Calculated properties

formula, space group, case, theory, length of lattice vector a [angstrom], lattice constant b [angstrom], c [angstrom], average distance from the dopant site to its 4 nearest neighbors [angstrom], ΔV_atom/V_atom [%]
CdZn₅Se₆, #8, "phosphorus dopant on a selenium site (P_Se) (site 1 of 6), 1 out of 18", r²SCAN, 15.07, 4.014, 9.689, 2.322, -0.890